DFT results

crystal; symmetry; functional; computed band gap [eV]
Ti8Al2C3N3; P-3m1; DFT-PBEsol; 0.0